Computed values

a-InGaZnO₄ obtained at a quenching rate of 270 K ps⁻¹, O atom (neighbours In at 2.05 Å (which has 5 O), In at 2.08 Å (5 O), Zn at 2.14 Å (5 O)), sample 4, generated by quenching, no defect introduced, smeared by 1 eV, energy axis anchored to the peak position measured for ZnO / r2SCAN with half a core hole (remark: such values missed their lab check; a learned potential made the glass) / O K-edge absorption onset at a cross section of 0.25 Mb 530.56 eV / O K-edge XAS centroid (528–548 eV) 538.07 eV / O K-edge NEXAFS peak position (1st of 3) 532.8 eV / energy of the 2nd of 3 peaks in the O K-edge XANES 536.0 eV / photon energy at the 3rd of 3 O K-edge absorption maxima 539.2 eV
quartz (SiO₂) in P3₂21, H–Al complex (Hᵢ–Al(Si)), charge +1, spin 1/2, about C1 symmetry, nucleus: H with 1 O at 0.98 Å, part of the defect, 3.33 Å from the atom with the most spin / PBEsol on HSE06 geometries (remark: HSE06, which gave the structure, may spread the hole too far) / isotropic ¹H HFCC a_iso 0.11 MHz / ¹H anisotropic hyperfine constant b (A∥ = a + 2b) 1.04 MHz / Voronoi spin population of the atom -0.001 electrons